- ZrTi3O8 (space group C222), Hf substituting for Ti (site 1 of 2), 1 in 9: PET-OMat-S (machine-learned potential) energy of substitution -1.51 eV